Task: estimate the Boltzmann equation in PET-MAD (on a structure that the potential relaxed and DFT didn't) result for Na2AuP (Cmcm) (temperature: 300).
Answer: MLIP-BTE mean free path Λ50 at 50% thermal conductivity accumulation at 300 K 6.7 nm

Q: What does Boltzmann equation in PET-MAD (on a structure that the potential relaxed and DFT didn't) give for In2Te5Zn2 (Imm2) (temperature: 300, grain: 50)?
A: The MLIP-BTE mean free path Λ50 at 50% thermal conductivity accumulation at 300 K is 30.8 nm and the mean phonon thermal conductivity κph at 300 K and 50 nm grain size from the Boltzmann transport equation with a machine-learned interatomic potential is 1.5 W/m·K.

Q: What does Boltzmann equation in PET-MAD (on a structure that the potential relaxed and DFT didn't) give for BiCaK (Pnma) (temperature: 300)?
A: The MLIP-BTE mean free path Λ50 at 50% thermal conductivity accumulation at 300 K is 31.8 nm.

Q: What does Boltzmann equation in PET-OMAD (on a structure that the potential relaxed and DFT didn't) give for BiRhS (Pca2_1) (temperature: 300)?
A: The MLIP-BTE mean free path Λ50 at 50% thermal conductivity accumulation at 300 K is 219.6 nm.

Task: estimate the Boltzmann equation in PET-MAD (on a structure that the potential relaxed and DFT didn't) result for CLi2N2 (I4/mmm) (temperature: 300).
Answer: MLIP-BTE mean free path Λ50 at 50% thermal conductivity accumulation at 300 K 16.8 nm

Q: What does Boltzmann equation in PET-MAD (on a structure that the potential relaxed and DFT didn't) give for KNa2Ag3P2 (R-3m) (temperature: 300)?
A: The MLIP-BTE mean free path Λ50 at 50% thermal conductivity accumulation at 300 K is 5.8 nm.

Q: What does Boltzmann equation in PET-MAD (on a structure that the potential relaxed and DFT didn't) give for Ba2RhTaO6 (Fm-3m) (temperature: 300)?
A: The MLIP-BTE mean free path Λ50 at 50% thermal conductivity accumulation at 300 K is 19.8 nm.

Q: What does Boltzmann equation in PET-MAD (on a structure that the potential relaxed and DFT didn't) give for FInNa2O2 (P6_3/mmc) (temperature: 300)?
A: The MLIP-BTE mean free path Λ50 at 50% thermal conductivity accumulation at 300 K is 10.1 nm.

Q: What does Boltzmann equation in PET-MAD (on a structure that the potential relaxed and DFT didn't) give for AuS2Sc (R-3m) (temperature: 300)?
A: The MLIP-BTE mean free path Λ50 at 50% thermal conductivity accumulation at 300 K is 36.7 nm.

Task: estimate the Boltzmann equation in PET-MAD (on a structure that the potential relaxed and DFT didn't) result for AlGaN2 (P3m1) (temperature: 300).
Answer: MLIP-BTE mean free path Λ50 at 50% thermal conductivity accumulation at 300 K 160.4 nm

Task: estimate the Boltzmann equation in PET-OMAD (on a structure that the potential relaxed and DFT didn't) result for S3Sc2 (Immm) (temperature: 300).
Answer: MLIP-BTE mean free path Λ50 at 50% thermal conductivity accumulation at 300 K 32.1 nm

Q: What does Boltzmann equation in PET-MAD (on a structure that the potential relaxed and DFT didn't) give for S4SrTa2 (Pmm2) (temperature: 300)?
A: The MLIP-BTE mean free path Λ50 at 50% thermal conductivity accumulation at 300 K is 39.0 nm.

Q: What does Boltzmann equation in PET-MAD (on a structure that the potential relaxed and DFT didn't) give for CdNa2O4Sn (P2/m) (temperature: 300)?
A: The MLIP-BTE mean free path Λ50 at 50% thermal conductivity accumulation at 300 K is 12.0 nm.

Q: What does Boltzmann equation in PET-MAD (on a structure that the potential relaxed and DFT didn't) give for Na2ScInO4 (R-3m) (temperature: 300)?
A: The MLIP-BTE mean free path Λ50 at 50% thermal conductivity accumulation at 300 K is 15.4 nm.

Task: estimate the Boltzmann equation in PET-OMat (on a structure that the potential relaxed and DFT didn't) result for Cu2LiS4V (P-42m) (temperature: 300).
Answer: MLIP-BTE mean free path Λ50 at 50% thermal conductivity accumulation at 300 K 57.8 nm

Task: estimate the Boltzmann equation in PET-MAD (on a structure that the potential relaxed and DFT didn't) result for GaAl2N3 (P3m1) (temperature: 300).
Answer: MLIP-BTE mean free path Λ50 at 50% thermal conductivity accumulation at 300 K 174.8 nm

Task: estimate the Boltzmann equation in PET-MAD (on a structure that the potential relaxed and DFT didn't) result for FLaO (F-43m) (temperature: 300).
Answer: MLIP-BTE mean free path Λ50 at 50% thermal conductivity accumulation at 300 K 27.1 nm

Task: estimate the Boltzmann equation in PET-MAD (on a structure that the potential relaxed and DFT didn't) result for scheelite-type F4LiSc (temperature: 300).
Answer: MLIP-BTE mean free path Λ50 at 50% thermal conductivity accumulation at 300 K 10.6 nm

Q: What does Boltzmann equation in PET-MAD (on a structure that the potential relaxed and DFT didn't) give for As2Fe (Pnnm) (temperature: 300)?
A: The MLIP-BTE mean free path Λ50 at 50% thermal conductivity accumulation at 300 K is 55.3 nm.

Q: What does Boltzmann equation in PET-MAD (on a structure that the potential relaxed and DFT didn't) give for Na2O3Si (Cmc2_1) (temperature: 300)?
A: The MLIP-BTE mean free path Λ50 at 50% thermal conductivity accumulation at 300 K is 17.8 nm.

Task: estimate the Boltzmann equation in PET-OMAD (on a structure that the potential relaxed and DFT didn't) result for CuNbSe2 (P6_3mc) (temperature: 300).
Answer: MLIP-BTE mean free path Λ50 at 50% thermal conductivity accumulation at 300 K 96.3 nm

Task: estimate the Boltzmann equation in PET-MAD (on a structure that the potential relaxed and DFT didn't) result for NaO2Rh (P6_3/mmc) (temperature: 300).
Answer: MLIP-BTE mean free path Λ50 at 50% thermal conductivity accumulation at 300 K 53.9 nm

Q: What does Boltzmann equation in PET-MAD (on a structure that the potential relaxed and DFT didn't) give for CaO2Pt (C2/m) (temperature: 300, grain: 20)?
A: The MLIP-BTE mean free path Λ50 at 50% thermal conductivity accumulation at 300 K is 47.4 nm and the mean phonon thermal conductivity κph at 300 K and 20 nm grain size from the Boltzmann transport equation with a machine-learned interatomic potential is 7.3 W/m·K.

Task: estimate the Boltzmann equation in PET-MAD (on a structure that the potential relaxed and DFT didn't) result for rutile F2Zn (P4_2/mnm) (temperature: 300).
Answer: MLIP-BTE mean free path Λ50 at 50% thermal conductivity accumulation at 300 K 10.6 nm